## beta-Si₃N₄ (#176), initialized in the P63 phase
DFT (PBEsol) results
energy relative to the P63/m structure: 0.00 meV/atom